| crystal | space group | theory | remark | energy of formation [eV per atom] |
|---|---|---|---|---|
| BiSb3S3Te3 | Pm | rVV10 | - | -0.24 |
| Nb4CoRu3Al2 | C2 | hybrid DFT (HSE06) | - | -0.24 |
| Ta5RhPt4 | P4/mmm | mBEEF | doubtful: it includes the strain energy of another functional's geometry | -0.69 |
| ordered CdS0.2Se0.8 | C2/m | DFT (r2SCAN) | - | -0.66 |
| YSc3In4N8 | R3m | SCAN+rVV10 | doubtful: it includes the strain energy of another functional's geometry | -1.08 |
| Pb2TiRuO6 | Pm | rVV10 | - | -1.76 |
| ordered TaNiGe0.5Si0.5 | Pmc21 | MACE-MPA-0 (machine-learned potential) | - | -0.57 |
| ScCoPtGa | F-43m | PET-OMat-S (machine-learned potential) | - | -0.70 |
| LaNbO4 | I41/a | DFT (r2SCAN) | - | -3.49 |
| Ti4GaC2S | P-6m2 | DFT (r2SCAN) | - | -1.17 |
| Co9Ag7 | P3m1 | hybrid DFT (HSE06) | doubtful | 0.09 |
| La4Pt4MgIn | P4/m | SCAN | doubtful: it includes the strain energy of another functional's geometry | -1.21 |